{"compound": "melt-quenched amorphous C0.36Si0.29H0.26N0.09 (density 1.934 g/cm³)", "method": "r2SCAN with HSE06's shift", "remark": "a learned potential made the glass; this method failed a lab check: refractive index", "n at 633 nm": 2.101}
{"compound": "melt-quenched amorphous Al0.5Si0.5OxNy (N/(N+O) = 0.19)", "method": "r2SCAN+rVV10", "remark": "a learned potential made the glass", "mass per unit volume [g/cm³]": 2.85}